Relaxed structures from a DFT study of interstitial H near the interface of orthorhombic HfO2(100) on amorphous SiO2

They can include metastable forms and reference structures, such as a clean host or a free molecule. Learned potentials proposed many of the starting structures, and made any amorphous part.

A periodic cell (HHf100O348Si74, charge -1), relaxed in HSE06:
523
Lattice="11.312 11.2991 0 -11.2096 11.2991 0 0 0 25.829" pbc="T T T"
O -1.612 7.958 0.006
O -0.085 10.213 0.033
O -1.561 19.257 0.042
O 6.443 12.485 0.112
O 2.931 17.316 0.147
O -0.037 21.493 0.06
O 2.867 5.991 0.164
O 4.933 7.611 0.211
O -6.326 7.651 0.221
O -4.482 12.358 0.164
O 0.33 6.744 0.324
O -4.017 8.84 0.26
O 7.223 8.815 0.306
O -1.927 13.206 0.296
O 0.408 18.06 0.33
O -8.81 10.911 0.394
O 2.455 10.916 0.383
O 9.332 13.218 0.393
O -6.351 15.417 0.428
O 4.954 15.509 0.381
Hf -2.208 4.048 0.896
Hf 1.062 4.937 0.948
Hf -8.819 13.122 0.945
Hf 2.461 13.128 0.95
Hf -2.125 15.408 0.962
Hf 1.168 16.266 0.986
Hf -7.71 9.287 1.091
Hf 3.578 9.302 1.086
Hf 6.852 10.781 1.114
Hf 0.007 8.56 1.18
Hf 0.045 19.851 1.22
Hf 4.619 5.852 1.278
Hf -4.446 10.663 1.275
Hf 5.959 14.141 1.301
Hf 4.667 17.186 1.308
Hf -3.054 7.366 1.401
Hf -0.775 11.903 1.433
Hf 10.454 11.87 1.443
Hf -5.329 14.074 1.365
Hf -3.018 18.665 1.425
O -2.49 10.71 1.752
O -6.992 12.886 1.784
O 4.262 12.962 1.815
O -0.402 3.705 1.853
O -4.71 6.226 1.894
O 1.868 8.429 1.893
O 8.736 10.66 1.88
O -0.336 14.996 1.856
O -4.657 17.446 1.87
O 1.917 19.718 1.902
O 0.93 1.08 2.446
O 2.017 3.386 2.429
O -5.958 10.042 2.399
O 5.397 10.065 2.353
O 1.006 12.381 2.447
O -3.536 14.604 2.427
O 2.057 14.677 2.449
O 7.719 14.661 2.442
O -1.361 7.912 2.549
O -2.407 5.613 2.578
O 4.167 7.893 2.638
O -2.354 16.87 2.588
O 3.195 16.854 2.619
O -1.315 19.184 2.578
O 3.239 5.568 2.673
O -7.105 7.856 2.655
O -0.248 10.186 2.665
O -4.749 12.298 2.731
O 6.553 12.342 2.683
O -0.208 21.461 2.696
O 0.734 6.121 2.943
O -3.776 8.668 2.973
O -8.249 10.675 3.029
O 3.056 10.674 3.002
O -5.914 15.267 3.042
O 5.325 15.384 3.012
O 0.757 17.426 2.955
O -1.486 1.612 3.132
O 7.51 8.506 3.077
O -1.434 12.913 3.113
Hf 0.252 2.831 3.598
Hf -4.215 5.106 3.632
Hf 2.43 7.296 3.599
Hf -6.625 11.8 3.596
Hf 4.692 11.819 3.554
Hf 0.313 14.129 3.612
Hf -4.183 16.389 3.644
Hf 2.463 18.588 3.616
Hf 9.219 9.645 3.724
Hf -2.006 9.661 3.699
Hf 5.65 8.567 3.941
Hf 3.421 4.05 4.013
Hf -0.99 6.273 3.998
Hf -5.619 8.55 3.96
Hf -10.007 10.829 3.981
Hf 1.29 10.826 3.959
Hf -3.285 13.101 4.016
Hf 7.974 13.112 4.008
Hf 3.478 15.347 3.989
Hf -0.953 17.574 4.026
O -0.954 4.221 4.522
O -5.442 6.513 4.498
O 5.795 6.489 4.48
O 1.266 8.748 4.499
O -3.178 11.055 4.531
O -7.721 13.256 4.464
O 3.56 13.254 4.462
O -0.901 15.515 4.531
O 1.309 20.044 4.516
O 8.069 11.059 4.554
O 0.515 1.279 5.02
O -1.722 8.074 5.038
O -6.206 10.312 5.013
O 5.059 10.323 5
O 0.577 12.57 5.009
O 2.742 5.803 5.113
O -3.931 14.848 5.056
O 7.326 14.862 5.054
O 2.807 17.092 5.099
O -1.667 19.357 5.079
O 1.674 3.531 5.211
O -2.815 5.807 5.206
O -7.33 8.049 5.247
O 3.935 8.051 5.234
O -0.573 10.334 5.239
O 1.73 14.826 5.216
O -2.777 17.096 5.209
O -5.044 12.589 5.312
O 6.21 12.601 5.291
O -0.534 21.63 5.259
O 0.176 6.511 5.722
O -4.328 8.794 5.677
O 6.918 8.794 5.702
O -8.799 11.042 5.719
O 2.463 11.036 5.709
O -6.554 15.543 5.72
O 4.709 15.546 5.716
O 0.239 17.804 5.728
O -2.071 13.318 5.752
O 9.18 13.324 5.762
Hf 0.082 8.593 6.242
Hf 2.362 13.082 6.249
Hf -2.189 4.07 6.276
Hf 4.559 6.321 6.253
Hf -4.428 10.847 6.263
Hf 6.826 10.856 6.261
Hf -8.916 13.087 6.261
Hf -2.137 15.365 6.28
Hf 4.613 17.614 6.259
Hf 0.126 19.891 6.259
Hf 1.36 5.111 6.64
Hf -3.169 7.396 6.577
Hf -7.621 9.635 6.601
Hf 3.649 9.635 6.588
Hf -0.876 11.92 6.588
Hf 10.369 11.923 6.597
Hf -5.373 14.163 6.649
Hf 5.889 14.169 6.643
Hf 1.416 16.402 6.644
Hf -3.124 18.696 6.586
O -4.859 6.209 7.113
O 1.919 8.52 7.124
O -4.811 17.499 7.109
O 1.967 19.822 7.139
O -0.362 3.959 7.166
O -2.614 10.79 7.163
O 8.638 10.787 7.177
O -7.096 13.033 7.182
O 4.17 13.035 7.182
O -0.308 15.257 7.168
O 0.826 1.131 7.579
O -1.395 7.931 7.623
O -5.866 10.202 7.634
O 5.394 10.203 7.638
O 0.886 12.432 7.574
O -1.344 19.227 7.643
O 3.146 5.638 7.677
O -3.599 14.722 7.705
O 7.66 14.728 7.706
O 3.196 16.94 7.676
O -2.512 5.665 7.817
O -6.995 7.942 7.845
O 4.268 7.942 7.835
O -0.257 10.17 7.792
O -2.46 16.959 7.82
O -0.212 21.469 7.805
O 1.987 3.373 7.908
O -4.708 12.45 7.948
O 6.552 12.454 7.943
O 2.041 14.674 7.915
O 0.771 6.238 8.336
O -3.756 8.531 8.325
O 7.505 8.522 8.337
O 0.823 17.533 8.341
O -1.52 1.737 8.422
O -8.189 10.777 8.366
O 3.073 10.777 8.357
O -1.464 13.035 8.415
O -5.967 15.235 8.416
O 5.292 15.242 8.414
Hf 2.501 7.397 8.848
Hf 0.185 2.868 8.92
Hf -4.338 5.196 8.886
Hf -2.062 9.697 8.85
Hf 9.195 9.696 8.861
Hf -6.485 11.934 8.929
Hf 4.774 11.934 8.927
Hf 0.239 14.166 8.919
Hf -4.286 16.493 8.886
Hf 2.55 18.695 8.857
Hf -10.038 10.776 9.13
Hf 1.226 10.78 9.123
Hf -1.087 6.393 9.159
Hf -1.035 17.691 9.167
Hf 3.416 4.02 9.322
Hf -5.577 8.668 9.271
Hf 5.683 8.669 9.27
Hf -3.304 13.212 9.324
Hf 7.952 13.215 9.326
Hf 3.469 15.318 9.328
O 1.216 8.729 9.64
O -5.582 6.575 9.678
O 5.68 6.574 9.674
O 1.263 20.025 9.652
O -0.982 4.328 9.811
O -0.927 15.624 9.816
O -3.011 11.213 9.945
O 8.248 11.216 9.954
O -7.685 13.249 9.972
O 3.574 13.248 9.972
O 0.639 1.214 10.083
O 0.688 12.514 10.083
O 2.726 5.812 10.233
O -1.694 8.135 10.211
O -6.108 10.431 10.224
O 5.146 10.431 10.227
O 2.778 17.109 10.239
O -1.644 19.432 10.223
O -0.588 10.337 10.326
O -0.539 21.636 10.336
O -2.878 5.95 10.371
O -3.932 14.997 10.387
O 7.326 14.999 10.387
O -2.827 17.246 10.374
O -7.388 8.168 10.519
O 3.874 8.165 10.508
O 1.601 3.528 10.592
O -5.044 12.747 10.593
O 6.214 12.749 10.594
O 1.654 14.825 10.604
O -4.285 8.918 10.947
O 6.972 8.919 10.95
O 0.006 6.541 10.994
O -6.572 15.588 11.031
O 4.689 15.589 11.037
O 0.057 17.837 11.003
O -2.153 2.201 11.134
O -9.001 10.809 11.1
O 2.262 10.812 11.093
O -2.099 13.497 11.132
Hf 4.448 6.378 11.411
Hf 0.129 8.633 11.407
Hf 4.498 17.68 11.418
Hf 0.175 19.932 11.418
Hf -2.25 4.259 11.466
Hf -9.042 12.845 11.48
Hf 2.218 12.846 11.483
Hf -2.198 15.555 11.468
Hf -4.548 10.924 11.638
Hf 6.709 10.926 11.639
Hf -1.263 11.705 11.643
Hf 9.99 11.706 11.649
Hf 1.236 5.252 11.82
Hf -3.053 7.533 11.814
Hf 1.285 16.547 11.832
Hf -3.005 18.83 11.816
O -4.895 6.338 12.138
Hf -5.315 14.336 12.071
Hf 5.944 14.338 12.078
O -4.845 17.631 12.136
O 1.818 8.209 12.273
Hf -7.925 9.467 12.288
Hf 3.343 9.466 12.271
O 1.864 19.512 12.288
O -0.442 3.98 12.483
O -0.394 15.275 12.496
O 0.283 1.476 12.582
O -2.82 11.045 12.562
O 8.433 11.048 12.57
O 0.336 12.775 12.585
O 3.011 5.787 12.801
O 3.058 17.092 12.808
O -1.39 8.159 12.856
O -0.294 10.287 12.896
O -7.745 12.295 12.929
O 3.512 12.301 12.932
O -1.343 19.455 12.864
O -0.255 21.587 12.906
O -2.497 5.785 12.954
O -6.094 10.353 13.046
O 5.164 10.355 13.045
O -2.448 17.082 12.956
O -6.652 7.713 13.146
O 4.608 7.712 13.135
O -5.128 12.557 13.093
O 6.127 12.559 13.096
O 1.899 3.269 13.222
O 1.943 14.57 13.244
O -3.754 15.084 13.193
O 7.507 15.088 13.195
Si 0.287 2.866 13.378
Si 0.333 14.16 13.392
Si -5.17 7.202 13.549
Si 6.086 7.197 13.546
O -3.981 8.239 13.526
O 7.275 8.235 13.527
O -6.673 14.701 13.553
O 4.585 14.706 13.558
O 0.806 5.829 13.744
Si -6.428 11.808 13.742
Si 4.829 11.808 13.745
O 0.855 17.128 13.754
Si -0.941 9.259 13.984
Si -0.903 20.558 13.992
Si -3.458 5.137 14.11
O 2.727 9.839 14.148
Si -3.411 16.433 14.11
O -8.539 9.841 14.166
Si 3.162 3.494 14.345
Si 2.282 6.102 14.286
Si 2.33 17.408 14.296
Si 3.214 14.798 14.358
O -4.793 5.983 14.592
O -4.748 17.277 14.589
O -0.248 2.687 14.84
O 0.326 8.703 14.801
O -0.222 13.965 14.847
O 0.365 20.011 14.814
O 2.889 4.865 15.142
Si 1.899 8.902 15.145
O -2.064 9.607 15.095
O 9.175 9.597 15.098
O 2.55 7.414 15.162
O 2.944 16.173 15.15
O 2.588 18.72 15.176
Si 1.937 20.208 15.163
O -2.572 4.978 15.447
O -6.455 11.972 15.37
O 4.803 11.968 15.373
O -8.373 13.629 15.429
O 2.898 13.639 15.449
O -2.527 16.275 15.449
O -10.831 11.602 15.96
O 0.428 11.595 15.969
Si -0.226 1.776 16.169
Si -0.199 13.058 16.18
Si -7.134 13.119 16.325
Si 4.142 13.119 16.335
O -1.785 7.357 16.41
O -1.734 18.65 16.415
O 5.087 14.445 16.493
O -6.205 14.456 16.488
Si -2.065 8.948 16.588
O -1.751 12.855 16.582
O 9.533 12.886 16.562
Si -2.033 20.239 16.592
Si -1.878 5.772 16.685
O 1.824 9.51 16.665
Si -1.836 17.067 16.69
O 1.851 20.817 16.684
O -0.481 5.028 17.027
O -0.443 16.317 17.036
Si 0.593 10.449 17.125
Si 0.615 21.761 17.128
O -3.769 14.383 17.25
O 0.556 2.645 17.284
O 0.576 13.927 17.298
O 7.519 14.38 17.275
O 7.753 9.144 17.391
O -3.49 9.178 17.38
O -0.816 9.651 17.366
O -0.795 20.965 17.366
Si -5.224 14.894 17.693
Si 6.061 14.889 17.701
O -7.557 12.687 17.834
O 3.724 12.694 17.847
Si -2.582 13.475 17.815
Si 8.717 13.475 17.819
Si -0.213 3.82 18.087
O -2.665 5.572 18.064
Si -0.192 15.108 18.097
O -5.163 16.467 18.097
O 6.111 16.467 18.084
O -2.629 16.867 18.066
O -10.395 11.298 18.484
O 0.942 11.262 18.483
O 8.1 12.246 18.642
O -1.563 3.105 18.663
O -3.237 12.281 18.667
O -1.552 14.402 18.66
Si -4.216 8.93 18.838
Si -3.967 5.823 18.943
Si 7.047 8.91 18.862
O -5.698 14.07 18.994
O 5.589 14.073 19.009
Si -3.922 17.107 18.961
O -5.829 9.074 19.135
O -3.991 7.394 19.213
O 5.436 9.057 19.162
O 0.668 4.331 19.311
O 7.273 7.375 19.257
Si -6.993 13.161 19.298
Si 4.295 13.161 19.312
O 0.674 15.605 19.335
O 1.262 6.902 19.672
O 1.301 18.17 19.662
O -3.496 9.944 19.87
O 7.774 9.934 19.874
Si 0.327 10.934 19.941
O -1.222 11.264 19.949
Si -2.8 11.393 19.937
Si 8.454 11.392 19.962
O 0.573 20.632 20.023
Si 0.362 22.213 19.952
O 0.524 9.359 20.096
O 10.029 11.248 20.091
O -6.519 11.865 20.108
O 4.761 11.857 20.112
Si 1.16 5.434 20.348
O -7.958 13.967 20.337
O -3.838 5.107 20.371
O -8.204 8.703 20.368
O 3.066 8.722 20.399
O 3.337 13.972 20.354
O -3.791 16.355 20.375
Si 1.17 16.716 20.362
Si 1.574 19.507 20.536
Si 1.535 8.225 20.568
Si -6.598 8.79 20.559
Si 4.673 8.79 20.591
O 2.635 5.105 20.883
O 2.629 16.38 20.919
O -10.204 11.706 21.124
O 0.993 11.778 21.126
O 7.959 12.214 21.224
O -6.147 15.609 21.199
O 5.086 15.716 21.163
O 5.178 7.441 21.333
O -6.078 7.453 21.309
O -3.201 12.175 21.265
Si 3.539 3.892 21.396
Si 3.597 15.209 21.406
O 0.19 5.503 21.645
Si 6.594 15.956 21.644
O -6.228 9.924 21.657
O 5.052 9.928 21.682
Si -6.535 11.494 21.687
Si 4.728 11.499 21.697
Si -4.646 15.9 21.662
O 0.192 16.823 21.651
O 1.066 7.918 22.088
O 1.093 19.232 22.061
O -3.972 14.556 22.223
O 7.226 14.594 22.173
O 3.286 11.746 22.315
O -7.949 11.761 22.357
Si -3.963 12.964 22.41
Si 7.257 13.013 22.409
Si 1.723 11.98 22.539
O -5.457 12.368 22.509
O 5.764 12.401 22.535
Si -9.526 11.941 22.553
O -4.78 5.798 22.794
Si 0.451 6.598 22.818
O -4.732 17.05 22.797
Si 0.485 17.921 22.815
Si -5.812 7.045 22.858
Si 5.455 7.009 22.872
O 3.319 3.655 22.987
O 3.419 14.96 23.002
O 1.358 2.112 23.141
O 1.43 13.452 23.142
O 4.077 6.682 23.631
O 1.235 10.892 23.646
O 4.122 18.015 23.611
O -0.912 6.74 23.661
O -5.105 8.239 23.718
O 6.191 8.18 23.734
O -10.014 10.857 23.662
O 8.134 12.805 23.725
O -0.862 18.06 23.684
O 1.613 6.199 23.846
O -3.129 12.708 23.773
O 1.661 17.525 23.828
Si 2.48 2.831 24.108
Si 2.56 14.15 24.119
Si 2.869 18.26 24.639
Si 2.819 6.941 24.655
O -7.915 13.029 24.938
O 3.348 13.026 24.94
O 2.702 19.783 25.149
Si -1.129 6.408 25.25
O 2.645 8.463 25.157
Si 5.878 8.642 25.233
Si -5.393 8.681 25.227
Si -10.116 11.041 25.247
Si 1.154 11.063 25.234
Si 7.951 12.921 25.317
Si -3.301 13.213 25.271
Si -1.057 17.72 25.273
O 1.852 3.555 25.472
O -0.633 4.765 25.49
H 8.256 11.32 25.463
O 1.939 14.874 25.492
O -0.561 16.082 25.527
O -6.056 10.103 25.625
O 5.187 10.062 25.569
O -3.798 14.706 25.63
O 7.511 14.559 25.653
O 0.577 1.204 25.761
O -2.675 5.87 25.794
O 0.636 12.523 25.756
O -2.603 17.171 25.816
